Computed values

formula & symmetry & case & method & remark & result \\
\hline
La3In2Ga & P-3m1 & - & DFT-PBEsol & - & bulk modulus K 55 GPa \\
NaPtPS2O2 & Ima2 & - & EV93 & doubtful & hole effective mass mh* harmonically averaged over directions 2.995 m_0 \\
CaHg2ZnS4 & P3m1 & - & DFT-PBEsol & doubtful & lattice contribution to the c-axis thermal conductivity at 300 K 0.491 W/(m·K) \\
tetragonal Zr2CO & P4mm, #99 & - & DFT-r2SCAN & - & V/N 12.6 Å³ per atom \\
tetragonal In2GaAlAs4 & P-4m2, #115 & - & r2SCAN0 & - & computed electronic band gap 2.04 eV \\
orthorhombic Hf2SeS & Imma, #74 & - & DFT-PBEsol & - & ΘD (elastic) 316.1 K \\
CaZn2As2 & P-3m1 & - & DFT-PBEsol & - & GH 34.35 GPa; Hill-averaged Young's modulus 87.48 GPa; second-order elastic constant C11 132.6 GPa; second-order elastic constant C12 40.02 GPa; second-order elastic constant C13 31.53 GPa \\
tetragonal ZrTiAg & P4/mmm, #123 & - & DFT-HSE06 & - & lowest optical phonon frequency at Γ (imaginary shown as negative) 83.62 cm-1 \\
rhombohedral Zn4SSe2Te & R3m, #160 & - & DFT-HSE06 & - & computed electronic band gap 1.31 eV \\
rhombohedral Ag3SeF & R3, #146 & - & DFT-PBEsol & - & computed min. direct gap 0.795 eV \\
tetragonal Ag2CuTaTe4 & P-42m, #111 & - & DFT-HSE06 & - & computed min. direct gap 2.302 eV; hole effective mass mh* harmonically averaged over directions 0.629 m_0 \\
tetragonal La2Zn2AsSbO2 & P4mm, #99 & - & DFT-HSE06 & - & computed electronic band gap 0.86 eV \\
cubic Ti3InO & Pm-3m, #221 & - & DFT-HSE06 & - & computed electronic band gap 0.00 eV \\
L11 PtCu & - & +3% isotropic strain within the (11-20) plane & DFT-PBEsol & without LO-TO splitting & highest Γ-point phonon frequency 209 cm-1 \\
orthorhombic Ti6Te3Se & Amm2, #38 & - & rMS-RPBEl & doubtful: it includes the strain energy of another functional's geometry & E_form -0.65 eV/atom \\
orthorhombic Ti3Se & Cmcm, #63 & - & DFT-PBEsol & without LO-TO splitting & highest Γ-point phonon frequency 305 cm-1 \\
pirquitasite (silver zinc tin sulfide) & I-4, #82 & pressure: 8 GPa & DFT-r2SCAN & - & V/N 20.7 Å³ per atom \\
trigonal RbInAsH & P3m1, #156 & - & DFT-r2SCAN & - & E_form -0.45 eV/atom \\
Cd2GeSiAs4 & I-4 & - & DFT-HSE06 & - & electron effective mass m* 0.06 m_0 \\
AuNO2F6 & P2/m & - & HSE06+D3(BJ) & - & computed electronic band gap 4.34 eV \\
Sn2GeSi & Pmm2 & -1.5% uniaxial strain along [010] & rMS-RPBEl & - & computed electronic band gap 0.00 eV \\
cubic TiMo2Ir & F-43m, #216 & - & DFT (LDA) & - & E_form -0.32 eV/atom \\
TeI3 & Cm & on the lattice of TeBr3 & HSE06+D3 & - & mean nearest-neighbour distance 2.829 angstrom; mean radius of the first coordination shell around the iodine site 2.892 angstrom \\
cubic Sr2ScAlO6 & Fm-3m, #225 & - & DFT-r2SCAN & - & ρ_calc 4.634 g/cm3; mean nearest-neighbour distance 2.079 angstrom; a-axis lattice constant 7.894 angstrom; average distance from the Sc site to its 6 nearest neighbors 2.071 angstrom \\
orthorhombic W3Ta8Mo & Immm, #71 & - & r2SCAN+SOC & - & V/N 17.2 Å³ per atom \\
Sr3Ca3GeS8 & R-3m & - & SevenNet-0 (machine-learned potential) & without LO-TO splitting & highest Γ-point phonon frequency 283 cm-1 \\
orthorhombic MgScTiCSn & Pmmm, #47 & - & DFT-r2SCAN & - & density of states within about 0.2 eV of the Fermi energy 0.552 states/eV per atom \\
rhombohedral MgAl2HfO6 & R3, #146 & - & DFT-r2SCAN & - & V/N 9.7 Å³ per atom \\
trigonal YScGaN3 & P3m1, #156 & - & PET-OMat-S (machine-learned potential) & - & GH 55.36 GPa; Hill-averaged Young's modulus 150.2 GPa; second-order elastic constant C11 313.0 GPa; second-order elastic constant C12 133.7 GPa; second-order elastic constant C13 83.25 GPa; second-order elastic constant C33 343.8 GPa \\
tetragonal LiCa2AsO & P4/mmm, #123 & - & PBEsol+D3 & without LO-TO splitting & highest Γ-point phonon frequency 451 cm-1 \\
rhombohedral InScO2 & R-3m, #166 & - & DFT-PBEsol & without LO-TO splitting & highest Γ-point phonon frequency 598 cm-1 \\
La3AuGa2 & P4/mmm & -2.25% biaxial strain in the (001) plane & DFT-PBEsol & - & lowest optical phonon frequency at Γ (imaginary shown as negative) 49.22 cm-1 \\